Calculated properties

Q: What does optB88-vdW//r2SCAN+rVV10 give for the reaction Ru(EtCp)2 → C14H17Ru* + H* (by C-H scission; Ru(EtCp)2 = bis(ethylcyclopentadienyl)ruthenium) at a full inhibitor layer of 1,3-dimethylimidazol-2-ylidene (bound by IMe → C5H7N2* + ½ H2; 3.4 per nm²) on clean Cu(111) surface (lateral cell area: 1.48 nm²) (remark: not checked against measurements; the inhibitors move aside, over an unknown barrier)?
A: The final-state energy with products adsorbed, relative to reactants at infinite separation is 1.46 eV.

Q: What does HSE06 ΔSCF on r2SCAN geometries give for a Ga atom (neighbours O at 1.83, 1.87 and 1.91 Å; H at 1.53 Å; nearest metal Ga at 3.13 Å; 1.53 Å from the defect) at an O vacancy holding one H (charge -1; as H on metal; the missing O was bonded to 1 In, 2 Ga and 1 Zn; nearest metals Ga at 1.6 Å, In at 1.8 Å, Ga at 2.1 Å, Zn at 2.6 Å and Zn at 3.6 Å) in amorphous indium gallium zinc oxide with an atomic ratio of In:Ga:Zn = 1:2:1 (remark: not checked against measurements; a learned potential made the glass; metals trap two of the electrons, and in HSE06 such forms are almost never as stable as charge +1; without the cell's charged background, about 0.2 eV higher per unit of positive charge)?
A: The core-electron binding energy shift ΔCEBE of Ga 2p from the Ga mean in the defect-free film is -0.68 eV.

Q: What does a mean-field microkinetic model on optB88-vdW//rev-vdW-DF2 (worse than guessing on published processes) give for thermal ALD of NiSi on Ni/Si-terminated NiSi(111) from Ni(Me-amd)2, then SiH3N(CH3)2 (doses: 10 Pa for 2 s then 100 Pa for 10 s, with 5 s purges, Me-amd: N,N'-dimethylacetamidinate) (remark: this model missed its lab check; growth from the precursor alone may be false; the precursor already loosens a ligand as it lands; the model has no sink for the precursor's carbon, so any that stays limits growth; saturation is unsure, as dense layers rebuild the surface; unlimited, CVD-like growth from an endless supply of gas, off the film's composition, with solid C favoured; the amount may depend on the film's assumed reach)?
A: The net Ni deposition per ALD cycle at 400 °C is 3700 atoms/nm² and the net Si deposition per ALD cycle at 400 °C is 7400 atoms/nm².

Task: estimate the ωB97M-V//ωB97X-D3(BJ) result for gaseous IrCp(CO)(N2) (name: carbonyl(cyclopentadienyl)(dinitrogen)iridium).
Answer: Ir 5d component of the MO hosting the attached electron after dissociation of the anion 54 %, C 2p component of the MO hosting the attached electron after dissociation of the anion 36 %, O 2p component of the MO hosting the attached electron after dissociation of the anion 7 % and square root of the mean-square radius of the fragmented anion's excess-electron orbital 1.9 Å

Q: What does r2SCAN+rVV10 give for the reaction Si2H6(g) → SiH3* + SiH3* (dissociative adsorption) at the two atoms of one dimer (bare Si and bare Si) on Si(001) 2×1 surface, H-terminated away from the reaction site, with one As atom immediately beneath the site (2.36 nm² slab cell)?
A: The zero-point vibrational energy (ZPVE) correction to the barrier height, measured from the adsorbed state is -0.09 eV, the ZPE contribution to the saddle-point energy relative to the separated reactants is -0.06 eV, the zero-point vibrational energy (ZPVE) correction to the adsorption energy of the reactant before it reacts is 0.03 eV and the change in zero-point energy from the separated reactants to the product is 0.04 eV.

Task: estimate the r2SCAN on r2SCAN+rVV10 geometries result for a Si atom (in Cl3Si; bonded to 3 Cl, and to As of the surface) of reacted SiCl4 (split into Cl3Si (on As) and Cl (on Ga)) on clean GaAs(110) (surface concentration Γ = 0.74 nm⁻²) (remark: other products may be lower).
Answer: net Bader charge of the silicon atom in the ground state 2.38 e, final-state Bader charge of Si, including the core-hole charge 1.58 e and adsorbate's uptake of Bader electrons in response to core ionisation (overstates the charge transfer) 0.82

Q: What does rev-vdW-DF2 give for a CH$_{3}$ adlayer on the Si-terminated IrSi(011) surface (axes b < a < c) (simulation cell of 1.57 nm² in the surface plane) (remark: not checked against measurements)?
A: The integral adsorption energy per adsorbate at 0.6 nm⁻² (negative if bound) is -2.70 eV, the integral adsorption energy per adsorbate at 2.5 nm⁻² (negative if bound) is -2.71 eV, the integral adsorption energy per adsorbate at 5.1 nm⁻² (negative if bound) is -2.67 eV, the integral adsorption energy per adsorbate at 6.4 nm⁻² (negative if bound) is -2.51 eV, the integral adsorption energy per adsorbate at 7.6 nm⁻² (negative if bound) is -2.38 eV and the integral adsorption energy per adsorbate at 8.9 nm⁻² (negative if bound) is -2.25 eV.

Q: What does HSE06-D3(BJ)//r2SCAN+rVV10 give for the reaction Li* + F* + SiH4(g) → Li vacancy + LiH(g) + SiH3F(g) at a top Li atom (originally bonded to 5 F) on LiF (100) (lateral cell area of 1.18 nm²) (remark: r2SCAN+rVV10 missed its lab check on which materials etch)?
A: The overall energy of reaction per atom etched is 5.24 eV.